Calculated properties

HISS predicts that O vacancy close to the Ge(110)/GeO₂ interface (z = 0.3 Å into a-GeO₂ (z = 0 at interface 1), bonding neighbors: 2 Ge) (remark: one site in one model; one charge is only metastable; the carrier is trapped on other atoms nearby; the same calculation in HSE06 missed its lab check) has a thermodynamic charge-state transition energy (0/-1) from the top of the germanium valence band of 3.03 eV.
HISS gives an O-vacancy center plus extra F in the near-interface region of the Al₂O₃/Ge(001) structure (in amorphous Al₂O₃, 0.4 Å from interface 1, where the upper (001) face of Ge meets Al₂O₃) (remark: one site in one model; includes a wider rearrangement of the stack; its depth differs with its charge; the same calculation in HSE06 missed its lab check) a thermodynamic charge-state transition energy (+1/-1) from the top of the germanium valence band of 0.65 eV.